{"compound": "hexagonal Al₂InP₃", "space_group": "P6₃22, hexagonal", "method": "WC", "remark": "doubtful: it includes the strain energy of another functional's geometry", "mixing enthalpy with respect to P63/mmc AlP and P63/mmc InP [meV per atom]": 78.36}
{"compound": "trigonal AlIn₅P₆", "space_group": "P3̄1m, trigonal", "method": "DFT (LDA)", "remark": "doubtful: the cell and its end members may not have kept one structure", "mixing enthalpy with respect to P63/mmc AlP and P63/mmc InP [meV per atom]": 28.31}